diamond-cubic Ge, Zn in an interstitial position ($\mathrm{Zn_{i}}$), electrically neutral; HSE06 (partly with r2SCAN force constants) + T-matrix (remark: not checked against measurements; from a small supercell, whose images affect the defect strongly); resonant phonon-scattering frequency: 3.9 THz
TiN in Fm-3m, suspended (111)-oriented film, 1.1 nm in thickness,, atomic layers: 9, termination: Ti on both faces; r2SCAN (remark: magnetic here, unlike the bulk, perhaps spuriously); relaxed interlayer spacing (layers 1 and 2 from the top): 1.128 Å; relaxed interlayer spacing (layers 2 and 3 from the top): 1.233 Å; relaxed interlayer spacing (layers 3 and 4 from the top): 1.246 Å
Si$_3$Ge (space group P-4m2) in which Ga replaces 6.25% of the Ge atoms (7.5×10²⁰ cm⁻³), periodically doped ordered alloy, neutral impurities, r2SCAN cell parameters from before doping, excluding SOC; TASK on r2SCAN geometries (remark: not checked against measurements); Fermi level below the valence band edge (undoped host with as many holes in rigid bands): 0.318 eV; density of states at the Fermi level (undoped host with as many holes in rigid bands): 4e+21 per eV per cm³
HfO$_2$:Al (6.25 cat%) in the monoclinic P21/c phase with compensating V_O on 1.56% of sites, Hf$_{30}$Al$_2$O$_{63}$ SQS supercell, one configuration, matched to the polar phase's (001) plane at -2% biaxial strain, own lowest-energy orientation; r2SCAN+rVV10; mean Bader charge of Al: 2.59 e; mean Bader charge of Hf: 2.71 e; mean Bader charge of O: -1.37 e
H$_2$O$_2$/Cu(111), clean surface, coverage 1.14 per nm², reacted: split into 2 × OH (on Cu), 1 O-O bond opened; rev-vdW-DF2 (remark: the same calculation in r2SCAN+rVV10 missed its lab check; other products may be lower); reactive adsorption energy from the gas (negative if exothermic): -3.50 eV
SiO$_2$/Si(001) interface (model 3), Si dangling bond (backed by three Si, a centre of the Pb family) with added H near the interface, 0.9 Å deep in Si, measured from interface 1; r2SCAN (remark: one site in one model; a lower structure may be missing; the same calculation in HSE06 missed its lab check); binding energy (positive if bound) relative to interstitial H 8.3 Å into the Si (Fermi level at the VBM of Si): 2.18 eV; binding energy (positive if bound) relative to interstitial H 8.3 Å into the Si (Fermi level at mid-gap of Si): 2.56 eV; binding energy (positive if bound) relative to interstitial H 8.3 Å into the Si (Fermi level at the CBM of Si): 2.34 eV
gaseous OsO4, name: osmium tetroxide; PBE0-D3(BJ)//ωB97X-D3(BJ) (remark: not checked against measurements); vertical electron affinity: 1.91 eV; adiabatic electron affinity: 2.28 eV; anion vertical detachment energy: 2.69 eV
dried a-SiO$_2$ with strained, exposed Si atoms and 1.4 free OH groups per nm², Si atom (in C4H12NSi; bonded to 2 H and N, and to O of the surface) of reacted SiH2(NEt2)2 (split into C4H12NSi (on O) and C4H10N (on Si)), surface coverage 0.69 nm⁻²; HSE06 ΔSCF on r2SCAN+rVV10 geometries (remark: not checked against measurements; one small patch, and a learned potential made the glass; the surface is metastable, as it has a lower form; other products may be lower); core-level Si 2p3/2 binding-energy shift (relative to Si bonded to 2 H and 2 N in gaseous SiH2(NEt2)2): 1.11 eV
c-C(CH$_2$CH$_3$)(O)CHCHCHCH/Co(0001); RPBE//rev-vdW-DF2 (remark: the same calculation in rev-vdW-DF2 missed its lab check); formation energy (against CH4(g), H2O(g) and H2(g)): 9.05 eV
H2O2 adsorbed on hydroxylated hexagonal La2O3(0001), with 10.0 OH per nm², coverage 0.83 per nm², intact; r2SCAN+rVV10 (remark: one of several forms of this termination; the surface is metastable, as it has a lower form); net Bader charge on the adsorbate: -0.09 e; vacuum level shift on adsorption: 0.42 eV
gas-phase reaction SiHMe3 + H2O → SiHMe2(OH) + CH4; transition-state theory on PBE0-D3(BJ) (remark: not checked against measurements; the barrier from the reactants' complex may be much higher); log10 of the rate per molecule in s⁻¹ under 100 Pa of the co-reactant (200 °C): -17.5; log10 of the rate per molecule in s⁻¹ under 100 Pa of the co-reactant (300 °C): -14.0; log10 of the rate per molecule in s⁻¹ under 100 Pa of the co-reactant (400 °C): -11.5
a free-standing (001) film of 6 cation layers cut from anatase (I41/amd) TiO2, 2×2 cell, with 1 × (3 O replaced by 2 N) on each face per 57 Å² cell; r2SCAN+rVV10 (remark: not checked against measurements); effective coordination number in cation layer 1 (counted from the surface, mean of both faces): 4.1; effective coordination number in cation layer 2 (counted from the surface, mean of both faces): 5.7; effective coordination number in cation layer 3 (counted from the surface, mean of both faces): 6.0
clean α-Al$_2$O$_3$(0001) surface, ordered monolayer of the phosphonic acid C11H25O3P (R-PO(OH)2 → RPO3H* + H*, R = undecyl, H* on a surface anion), molecular coverage 2.56 nm⁻², 1 per periodic cell; rev-vdW-DF2 (remark: this kind of calculation missed its lab check; such changes were mostly too negative; protons moved, so the layer isn't quite the equation's product; includes a rearrangement of the surface); change in work function on coating (the step in the vacuum level, with no band bending): -0.36 eV
a-In–Ga–Zn–O with cation ratio In:Ga:Zn = 3:1:2, O atom (bonded to 2 In and 1 Zn; to 2 In and 2 Zn without the defect; 1.65 Å from the defect) at an O vacancy holding two H (charge +2; as one H on metal and a hydroxyl; the missing O was bonded to 2 In and 1 Ga; nearest metals In at 2.1 Å, In at 2.4 Å, Ga at 2.4 Å, Ga at 3.2 Å and Zn at 3.5 Å); r2SCAN (remark: not checked against measurements; a learned potential made the glass; without the cell's charged background, about 0.2 eV higher per unit of positive charge; with the core hole its sign may differ); initial-state O 1s binding-energy shift (relative to its element's mean in the defect-free film): 0.14 eV; initial-state O 1s binding-energy shift (relative to the same atom without the defect): 0.15 eV
amorphous HfO$_2$ surface with an OH density of 6.7 nm⁻², reaction O-H* + Hf(MeCp)2Me2 → O-Hf(MeCp)2Me* + CH4 (Hf(MeCp)2Me2 = dimethylbis(methylcyclopentadienyl)hafnium) at a full inhibitor layer of bis(dimethylamino)dimethylsilane (bound by SiMe2(NMe2)2 + H* → SiC4H12N* + C2H7N; 1.7 per nm²), less one molecule per cell,, in-plane cell area 1.19 nm²; r2SCAN+rVV10 (remark: one patch of a glass that a learned potential made); reacting H-C distance at the transition state: 1.35 Å; reacting Hf-O distance at the transition state: 2.78 Å; reacting O-H distance at the transition state: 1.28 Å; reacting Hf-C distance at the transition state: 2.44 Å
Ta in Im-3m, exchange of a solute Al atom with a neighboring Ta vacancy, jump vector (0.5, 0.5, 0.5) in fractional coordinates, jump length 2.86 Å; PBEsol (remark: not checked against measurements); energy barrier: 0.66 eV
gaseous SiCpF, name: (cyclopentadienyl)fluorosilicon; ωB97M-V//ωB97X-D3(BJ) (remark: not checked against measurements); vertical ionization energy: 9.10 eV; adiabatic ionization energy: 8.30 eV
gaseous SiO(OH)2, name: dihydroxooxosilicon; r2SCAN-D4//ωB97X-D3(BJ) (remark: not checked against measurements); vertical ionization energy: 10.84 eV; adiabatic ionization energy: 10.28 eV; adiabatic electron affinity: 0.71 eV; anion vertical detachment energy: 1.86 eV
wurtzite AlN with Mg on 25% of the cation sites and Ta on 12.5% of the cation sites, (0001) film at +3% biaxial strain, one quasi-random Al30Mg12Ta6N48 cell, single domain; LDA (remark: the same calculation in r2SCAN+rVV10 missed its lab check; functionals disagree widely); piezoelectric constant d33,f of a clamped film (along its normal): 45.58 pm/V
dissociative electron ionisation of an isolated BF$_2$Br molecule into BFBr⁺, atomic fluorine and 2 outgoing electrons; PBE0-D3(BJ)//ωB97X-D3(BJ) (remark: not checked against measurements); thermochemical threshold energy at 0 K: 14.79 eV
As3≡Ga• dangling bond near the HfO$_2$/GaAs(110) interface, 0.9 Å deep in GaAs from interface 2, the bottom (110) face of GaAs in contact with HfO$_2$; TASK (remark: one site in one model; the same calculation in HSE06 failed its lab check on Si and SiC); effective correlation energy U (charge 0): 0.21 eV
Ni$_3$In$_2$S$_2$ in R-3m, relaxed using the r2SCAN functional; PBEsol; mean Fermi velocity: 3.48 ×10⁵ m/s
HNMe2 adsorbed on Si(111), with one Cl on each top Si atom, not dissociated, surface concentration 0.87E14 cm-2; r2SCAN+rVV10; shortest nonbonded distance from adsorbate H to surface Cl: 2.79 Å
third transition state in the aqueous cleavage of the Ge-O bond of Ge(OH)2F-OGe(OH)3 (a cluster model of GeO2) by acid hydrolysis with H3O⁺, 3 further explicit waters, etchant at 1 mol/L, associative path; at this point: H transfer; ωB97M-V/SMD//B3LYP-D4; Ge-O Wiberg bond order (bond to the leaving group): 0.48; intrinsic atomic orbital charge on the central Ge: 1.78 e; intrinsic atomic orbital charge on the leaving O: -0.87 e
CsCl-type RhAl(110) under a thin melt-quenched SiO2 layer deposited with about 4 extra O atoms per nm², 43×10¹⁸ atoms/m² layer, arithmetic mean of 2 samples, lateral supercell area 100 Å²; r2SCAN + Boltzmann transport (remark: this method missed its lab check on pure metals; a learned potential made the layer; a wider cell would probably scatter more); diffuseness 1 - p of electron scattering (share of drift momentum lost, 0 if specular): 0.287; added resistivity times thickness per surface of a thick film (averaged over current directions): 8.13 μΩ cm nm; added resistivity times thickness per surface of a thick film (current along [001]): 9.25 μΩ cm nm; added resistivity times thickness per surface of a thick film (current along [1-10]): 7.06 μΩ cm nm
near-interface carbon interstitial in SiO$_2$/4H-SiC(1-100), 1.1 Å into the amorphous SiO2 from interface 1, bonded to 1 C + 1 O at charge +2, bonded to 1 O + 2 Si at charge -2, Fermi level at the VBM of 4H-SiC, against graphite; HISS (remark: one site in one model; includes a wider rearrangement of the stack; the defect moves or rebonds away from this site; not checked against measurements); formation energy (charge +2): 0.88 eV; formation energy (charge -2): 10.95 eV
Pt in Fm-3m, Ag solute atom at an Pt lattice site, coherent TB on (111),; r2SCAN; Bader charge of Ag (on the site nearest the fault plane): 0.31 e; distance from Ag to its nearest atom (on the site nearest the fault plane): 2.801 Å; Bader charge of Ag (far from the fault): 0.32 e; distance from Ag to its nearest atom (far from the fault): 2.793 Å; relaxation volume (far from the fault): 1.2 Å³
MnP-type NiSi, complex formed by P replacing Si and a vacancy on the Si sublattice ($\mathrm{P_{Si}}$–$\mathrm{V_{Si}}$), in the lowest-energy configuration along its migration path; PBEsol (remark: a rival form or path lies close; not checked against measurements); relaxation volume: -5.1 Å³
AlClI* → AlI* + Cl* on Al/Co-terminated CoAl(110); harmonic transition-state theory on optB88-vdW//rev-vdW-DF2 (remark: the same calculation in rev-vdW-DF2 missed its lab check on barriers; a bond is so stretched that an adsorbate may be little more than its pieces; the barrier may be far too high, as the path may not begin at the reactant's lowest pose); log10 of the forward rate constant in s⁻¹ (200 °C): 2.5; log10 of the forward rate constant in s⁻¹ (300 °C): 4.2; log10 of the forward rate constant in s⁻¹ (400 °C): 5.5
Ir(CH$_2$CHCH$_2$)$_3$* fragmentation step giving Ir(CH$_2$CHCH$_2$)$_2$* + CH$_2$CHCH$_2$* on an IrAl(110) slab with an Al/Ir mixed termination; harmonic transition-state theory on rev-vdW-DF2 (remark: this method missed its lab check on barriers; a bond is so stretched that an adsorbate may be little more than its pieces; only an estimate, as no saddle converged); log10 of the backward rate constant in s⁻¹ (300 °C, per site at unit coverages): -16.6
wurtzite-type AlN with zinc substituted on 25% and vanadium on 12.5% of the cation sites, fully relaxed, single Al$_{30}$Zn$_{12}$V$_6$N$_{48}$ SQS; HSE06 on r2SCAN+rVV10 geometries (remark: this method missed its lab check); computed band gap (counting any defect levels): 0.93 eV
the aqueous cleavage of the B-F bond of [B(OH)F2-F]⁻ by acid hydrolysis with H3O⁺, 3 further explicit waters, etchant at 1 mol/L, dissociative path; ωB97M-V/C-PCM//B3LYP-D4 (remark: this method missed its lab check); Gibbs energy of the reactant complex relative to the separated reactants (25 °C): -2.0 kJ/mol; Gibbs energy of the first transition state relative to the separated reactants (B-F breaks and H transfer, 25 °C): 58.9 kJ/mol; Gibbs energy of the intermediate relative to the separated reactants (with the bond broken and nothing in its place, 25 °C): 55.2 kJ/mol; Gibbs energy of the product complex relative to the separated reactants (25 °C): 21.1 kJ/mol